Task: estimate the r²SCAN result for Cu₃PdLa₂Ge₄ (No. 115).
Answer: free-carrier plasma energy without interband screening 4.29 eV, minimum Drude plasma frequency over polarization directions 3.49 eV, lowest-energy plasmon 14.46 eV, αs (opaque sample) 41 %, fraction of daylight transmitted by a 10-nm-thick film 27 % and width of the hyperbolic frequency range 0.00 eV

Q: What does r²SCAN give for Zn₁₀ScCa (No. 47)?
A: The free-carrier plasma energy without interband screening is 5.19 eV, the minimum Drude plasma frequency over polarization directions is 4.58 eV, the lowest-energy plasmon is 11.77 eV, the αs (opaque sample) is 38 %, the fraction of daylight transmitted by a 10-nm-thick film is 19 % and the width of the hyperbolic frequency range is 0.00 eV.

Task: estimate the r²SCAN result for Mg4Au5Sb (P4/mmm).
Answer: free-carrier plasma energy without interband screening 6.36 eV, minimum Drude plasma frequency over polarization directions 5.15 eV, lowest-energy plasmon 9.49 eV, −Re(ε)/Im(ε) at a wavelength of 633 nm 1.3, αs (opaque sample) 19 % and fraction of daylight transmitted by a 10-nm-thick film 21 %

Task: estimate the r²SCAN result for Rh₅Ta₃ (No. 65).
Answer: free-carrier plasma energy without interband screening 4.18 eV, minimum Drude plasma frequency over polarization directions 3.54 eV, αs (opaque sample) 41 %, fraction of daylight transmitted by a 10-nm-thick film 16 %, width of the hyperbolic frequency range 0.00 eV and mean ε2 over 800–2500 nm (interband only, no Drude term) 40

Task: estimate the r²SCAN result for ZnMg₂Ca₅ (No. 55).
Answer: free-carrier plasma energy without interband screening 2.82 eV, minimum Drude plasma frequency over polarization directions 2.76 eV, lowest-energy plasmon 9.67 eV, −Re(ε)/Im(ε) at a wavelength of 633 nm 1.6, αs (opaque sample) 26 % and fraction of daylight transmitted by a 10-nm-thick film 54 %

Q: What does r²SCAN give for Sr2Pd4SnSb3 (P-4m2)?
A: The free-carrier plasma energy without interband screening is 4.61 eV, the minimum Drude plasma frequency over polarization directions is 3.62 eV, the lowest-energy plasmon is 12.75 eV, the −Re(ε)/Im(ε) at a wavelength of 633 nm is 0.86, the αs (opaque sample) is 39 % and the fraction of daylight transmitted by a 10-nm-thick film is 55 %.

Task: estimate the r²SCAN result for In₂Cu₄MgSc (No. 123).
Answer: free-carrier plasma energy without interband screening 4.81 eV, minimum Drude plasma frequency over polarization directions 4.36 eV, lowest-energy plasmon 12.83 eV, −Re(ε)/Im(ε) at a wavelength of 633 nm 0.29, αs (opaque sample) 37 % and fraction of daylight transmitted by a 10-nm-thick film 24 %

Task: estimate the r²SCAN result for RuTaB (No. 51).
Answer: free-carrier plasma energy without interband screening 3.63 eV, minimum Drude plasma frequency over polarization directions 1.56 eV, αs (opaque sample) 45 %, fraction of daylight transmitted by a 10-nm-thick film 15 %, width of the hyperbolic frequency range 0.00 eV and mean ε2 over 800–2500 nm (interband only, no Drude term) 24

Task: estimate the r²SCAN result for CaCuF6 (R-3m).
Answer: free-carrier plasma energy without interband screening 2.00 eV, minimum Drude plasma frequency over polarization directions 1.69 eV, lowest-energy plasmon 1.20 eV, photon-energy span of the clear window above the plasmon 0.14 eV, αs (opaque sample) 75 % and fraction of daylight transmitted by a 10-nm-thick film 66 %

Q: What does r²SCAN give for Ti3Fe4Al (P4/mmm)?
A: The free-carrier plasma energy without interband screening is 3.81 eV, the minimum Drude plasma frequency over polarization directions is 2.89 eV, the lowest-energy plasmon is 17.08 eV, the αs (opaque sample) is 46 %, the fraction of daylight transmitted by a 10-nm-thick film is 13 % and the width of the hyperbolic frequency range is 0.00 eV.

Q: What does r²SCAN give for Pd5Ga3 (Pbam)?
A: The free-carrier plasma energy without interband screening is 3.74 eV, the minimum Drude plasma frequency over polarization directions is 3.56 eV, the −Re(ε)/Im(ε) at a wavelength of 633 nm is 0.35, the αs (opaque sample) is 37 %, the fraction of daylight transmitted by a 10-nm-thick film is 26 % and the width of the hyperbolic frequency range is 0.00 eV.

Task: estimate the r2SCAN+rVV10 result for Y₄PI₅ (No. 12).
Answer: free-carrier plasma energy without interband screening 1.90 eV, minimum Drude plasma frequency over polarization directions 0.65 eV, lowest-energy plasmon 16.29 eV, αs (opaque sample) 66 %, fraction of daylight transmitted by a 10-nm-thick film 55 % and width of the hyperbolic frequency range 0.65 eV